Calculated properties

| Compound | System | Method | Mean bond length d_O–Ga from the defect O to its 2 nearest Ga atoms (64-atom host supercell, 1×1×1 k-mesh) [Å] | Mg-O bond distance at the defect in the 64-site cell with one k-point [Å] |
|---|---|---|---|---|
| GaAs | substitutional Mg impurity at the Ga site complexed with a substitutional O impurity at the As site, charge -2, Cs symmetry | PBEsol at r²SCAN's lattice | 1.924 | 2.009 |